First-principles data

* Mg5CrRh6 (space group Immm): r2SCAN states at the Fermi level 0.48 per eV per atom
* copper silver antimonide (Cu₄AgSb) (space group F4̄3m): r2SCAN states at the Fermi level 0.13 per eV per atom